{"compound": "Si(001)-2x1:H", "system": "reaction H* + H* → H2(g) (recombinative desorption) with one atom from each of two neighbouring top atoms that aren't dimerised (SiH-H and GeH-H), 2.36 nm² cell", "method": "ωB97M-V//r2SCAN+rVV10 with a CCSD(T) cluster correction", "remark": "not checked against measurements", "reaction energy including product desorption [eV]": 0.12, "ΔE_rxn (adsorbed products, before desorption) [eV]": 0.06, "E_des (product) [eV]": 0.05}
{"compound": "pair of neutral Br and Hf atoms in vacuum", "system": "lowest electronic state found, classical scattering by the repulsive part of the potential, by centre-of-mass energy", "method": "scalar-relativistic ωB97M-V", "remark": "not checked against measurements", "transport cross section at 100 eV [Å²]": 4.96, "transport cross section at 300 eV [Å²]": 3.12, "transport cross section at 1000 eV [Å²]": 1.74, "transport cross section at 3000 eV [Å²]": 0.969}
{"compound": "the aqueous cleavage of the Si-H bond of Si(SiH3)(OH)2-H (a cluster model of silicon) by HF2⁻", "system": "3 further explicit waters, etchant at 1 mol/L, associative path", "method": "ωB97M-V/C-PCM//B3LYP-D4", "remark": "this method missed its lab check; the change with temperature is unreliable", "log₁₀(k_TST/s⁻¹) per bond (80 °C, [etchant] = 1 M)": 4.0}
{"compound": "amorphous SiO2 with 4.1 OH/nm²", "system": "reaction O-H* + HfCp(NMe2)3 → O-Hf(C5H5)(NMe2)2* + HNMe2 (HfCp(NMe2)3 = (cyclopentadienyl)tris(dimethylamido)hafnium), 1.45 nm² cell, gas at 10 Pa", "method": "transition-state theory on ωB97M-V//r2SCAN+rVV10", "remark": "r2SCAN+rVV10 missed its lab check on sticking probabilities; one patch of a glass that a learned potential made; the slab has a lower form", "log10 of net reaction events per site per second at 150 °C, disregarding competing reactions": 4.1, "log10 of net reaction events per site per second at 250 °C, disregarding competing reactions": 4.1, "log10 of net reaction events per site per second at 350 °C, disregarding competing reactions": 4.0, "log10 of net reaction events per site per second at 450 °C, disregarding competing reactions": 4.0}
{"compound": "clean Co(0001) surface", "system": "Co atom (in C10H8Co; bonded to 10 C, and to Co of the surface) of reacted CoCp2 (split into C10H8Co (on Co) and 2 × H (on Co)), coverage 1.19 per nm²", "method": "RPBE ΔSCF on r2SCAN+rVV10 geometries", "remark": "not checked against measurements; other products may be lower; less sure for a transition metal in a compound", "core-level Co 2p3/2 binding-energy shift (relative to Co bonded to 7 C in gaseous CoCp(CO)2, after adding the adsorbate-free surface's work function) [eV]": -2.07}
{"compound": "an O vacancy in a stack of amorphous Al2O3 between TaN(001) electrodes with 4.8 more O per nm²", "system": "4.1 Å from the electrode's outer plane at interface 1, in the amorphous Al2O3, at a site bonded to 3 Al, 8.0×10¹³ per cm²", "method": "DFT-r2SCAN", "remark": "one site in one model; includes a wider rearrangement of the stack; not checked against measurements", "E^f at EF of the metal electrode, vs. O2 molecules [eV]": 6.99, "E_scav(O), this site → interstitial in the electrode interior (negative = exothermic) [eV]": 6.00, "ΔE_seg of O from this site to the nearer interface (negative = favourable) [eV]": 4.09}
{"compound": "SiCl3OCH(CH3)2* on Si/Ti-terminated Ti5Si3(0001)", "method": "r2SCAN+rVV10//rev-vdW-DF2", "remark": "the same calculation in rev-vdW-DF2 missed its lab check on binding energies; run without spin, with rev-vdW-DF2's change with spin added; the program warned about an electronic state; some starts fell apart, so it may be short-lived", "harmonic Gibbs free energy of adsorption at 10 Pa and 200 °C [eV]": -1.16, "harmonic Gibbs free energy of adsorption at 10 Pa and 300 °C [eV]": -0.88, "harmonic Gibbs free energy of adsorption at 10 Pa and 400 °C [eV]": -0.60}
{"compound": "amorphous In-Ga-Zn oxide (In:Ga:Zn = 5:1:6)", "system": "O atom (neighbours Zn at 1.93 Å (which has 4 O), Zn at 1.94 Å (4 O), In at 2.17 Å (5 O), In at 2.44 Å (6 O); 2.37 Å from the defect) at interstitial H (charge 0; as H on metal; nearest metals Zn at 1.8 Å, Zn at 1.8 Å, In at 2.1 Å, Zn at 2.9 Å and In at 3.5 Å)", "method": "DFT-r2SCAN", "remark": "a learned potential made the glass; the structure isn't a minimum in HSE06; this form is never the stable one in HSE06", "¹⁷O isotropic hyperfine coupling constant [MHz]": -27.5, "principal ¹⁷O hyperfine coupling constant of smallest magnitude [MHz]": -4.3, "principal ¹⁷O HFCC (middle in magnitude) [MHz]": -4.5, "largest-magnitude principal value of the ¹⁷O hyperfine tensor [MHz]": -73.6}
{"compound": "tetragonal PTO", "system": "Cu at the Pb position", "method": "r2SCAN with HSE06 band edges", "remark": "less sure for a partly filled d or f shell; the host's gap is unsure; this method missed its lab check", "(+1/0) thermodynamic transition level above the valence band edge [eV]": 0.67, "(+1/0) thermodynamic transition level below the conduction band edge [eV]": 2.39, "(0/−1) thermodynamic transition level above the valence band edge [eV]": 2.15, "(0/−1) thermodynamic transition level below the conduction band edge [eV]": 0.90}
{"compound": "manganese-doped ZrO2 in the polar Pca2_1 phase, Mn on 3.12% of cation sites with compensating V_O on 1.56% of O sites", "system": "stress-free, one quasi-random Zr31MnO63 cell", "method": "DFT (LDA)", "remark": "not checked against measurements", "calculated bandgap energy (counting any defect levels) [eV]": 1.08}
{"compound": "C2H4 adsorbed on 4H-SiC(0001), with one H on each top Si atom", "system": "coverage 1.02 per nm², intact", "method": "rev-vdW-DF2//r2SCAN+rVV10", "remark": "not checked against measurements", "Ead (negative values indicate attraction to the surface) [eV]": -0.13}
{"compound": "a-InGaZnO4 obtained at a quenching rate of 3 K ps⁻¹", "system": "O atom (of a hydroxyl; neighbours Zn at 2.02 Å (which has 4 O), Ga at 2.16 Å (5 O), In at 2.32 Å (6 O); H at 0.991 Å; 0.99 Å from the defect) at interstitial H (charge +1; as a hydroxyl; nearest metals Zn at 2.4 Å, Zn at 2.5 Å, In at 2.6 Å, Ga at 2.9 Å and In at 3.0 Å)", "method": "LAK on r2SCAN geometries", "remark": "such values missed their lab check; a learned potential made the glass; includes a lasting rearrangement of the glass", "¹⁷O quadrupole coupling C_Q (eQV_zz/h) [MHz]": -4.70, "asymmetry parameter η of the electric field gradient tensor": 0.65}
{"compound": "stack of α-In2Se3 (fourfold side down), α-In2Se3 (fourfold side down) and α-In2Se3 (fourfold side up) (bottom to top) in AbBcA CbBaC AcBbA stacking", "system": "sites lettered from the bottom, anions in capitals", "method": "DFT (LDA)", "remark": "not checked against measurements; rough, as the gap is nearly or fully closed", "mean on-site electrostatic potential of layer 2 with respect to that of layer 1 (layers labeled from the bottom) [mV]": -911.5, "mean on-site electrostatic potential of layer 3 with respect to that of layer 2 (layers labeled from the bottom) [mV]": 92.9}
{"compound": "surface reaction CH2CHCCHCHCHC* + O* ⟶ CHCHCCHCHCHC* + OH* on the Rh(111) slab", "method": "RPBE//rev-vdW-DF2", "remark": "not checked against measurements", "reaction energy at infinite separation of the adsorbed species [eV]": 0.28}
{"compound": "gaseous ZrCpH", "system": "name: (cyclopentadienyl)hydridozirconium", "method": "PBE0-D3(BJ)//ωB97X-D3(BJ)", "remark": "not checked against measurements; a ground state's spin is unsure", "adiabatic electron affinity Eea [eV]": 0.63, "anion VDE [eV]": 0.63}
{"compound": "TiN (100), bare", "system": "MoO2Cl2 adsorbed on a full inhibitor layer of bis(dimethylamino)dimethylsilane (bound by SiMe2(NMe2)2 → SiC4H12N* + C2H6N*; 1.1 per nm²), 1.78 nm² cell, gas at 10 Pa", "method": "transition-state theory on rev-vdW-DF2//r2SCAN+rVV10", "remark": "not checked against measurements; with estimated vibrations", "log10 of the equilibrium fractional coverage by the intact molecule at 400 °C, ignoring reactions": 0.0}